Formula	Symmetry	Case	Theory	Volume [Å³/atom]
SnAl₄Zn₇Ag₄Te₁₆	P1, triclinic	non-spin-polarized	HSEsol	29.4
Ac9Sb4As2N3	Pnma	-	r2SCAN+rVV10	32.5